First-principles data

tetragonal VMoO₅ (001) (No. 85) was studied in DFT (r2SCAN), where its VBM depth below vacuum equals 6.0 eV.

rhombohedral TlScSe₂ (No. 166) was studied in hybrid DFT (HSE06), where its net spin moment equals 0.0 μB per atom.